Calculated properties

r2SCAN meta-GGA run on Sc3AuO6 (space group P-1) finished: E_form = -2.93 eV/atom
r2SCAN meta-GGA run on SnPbSSe (space group C2/m, monoclinic) finished: E_form = -0.54 eV/atom
SevenNet-0 (machine-learned potential) run on IrCu2Al (space group F-43m) finished: lowest optical-branch frequency at the BZ center (negative for an imaginary mode) = 130.7 cm^-1
DFT-LDA run on AgAuS2 (space group C2/m) finished: cell volume per atom = 18.8 Å3/atom
HISS run on WIr2 (space group Cmcm) finished: mean density of states in a window of roughly ±0.2 eV centred on EF = 0.386 states/eV per atom
r2SCAN meta-GGA run on MgHgS2 (space group R-3m) finished: hole effective mass (harmonic mean over directions) = 1.054 m_0, elastic stiffness constant C11 = 60.60 GPa, elastic stiffness constant C12 = 26.23 GPa, elastic stiffness constant C13 = 31.30 GPa, elastic stiffness constant C33 = 209.1 GPa
PET-MAD-S 1.6+D3(BJ) (machine-learned potential) run on HgZnSi2P4 (space group I-4) finished: elastic stiffness constant C44 = 62.70 GPa, Poisson's ratio (Voigt–Reuss–Hill average) = 0.263, aggregate compressional wave velocity VP = 5.602 km s⁻¹, polycrystalline shear wave velocity = 3.176 km s⁻¹, ΘD (elastic) = 389.5 K
r2SCAN meta-GGA run on AlMn (space group P4/mmm, tetragonal), at 10 GPa (remark: doubtful; without LO-TO splitting) finished: highest phonon wavenumber at q = 0 (without LO–TO splitting) = 362 cm^-1
PET-MAD-S 1.6 (machine-learned potential) run on PtRhHf (space group P6₃/mmc, hexagonal) finished: shear modulus (VRH average) = 56.49 GPa, Young's modulus E in the Hill approximation = 154.8 GPa, elastic stiffness constant C11 = 303.4 GPa, elastic stiffness constant C12 = 167.3 GPa, elastic stiffness constant C13 = 124.7 GPa, elastic stiffness constant C33 = 345.7 GPa
MACE-MPA-0 (machine-learned potential) run on Al₅Cu₄Ru (space group P4/mmm, tetragonal) finished: shear modulus (VRH average) = 54.14 GPa, Young's modulus E in the Hill approximation = 143.4 GPa, elastic stiffness constant C11 = 181.1 GPa, elastic stiffness constant C12 = 111.4 GPa, elastic stiffness constant C13 = 113.8 GPa, elastic stiffness constant C33 = 182.7 GPa
r2SCAN meta-GGA run on LaHg3Al (space group I4mm), +1% biaxial strain in the (001) plane finished: mean density of states in a window of roughly ±0.2 eV centred on EF = 0.403 states/eV per atom, energy difference ΔE with respect to the unstrained lattice = 1.408 meV per atom, average of the two in-plane principal stresses (tension taken as positive) = 0.885 GPa
rev-vdW-DF2 run on TiCu2 (space group Cmcm) (remark: doubtful: it includes the strain energy of another functional's geometry) finished: E_form = -0.11 eV/atom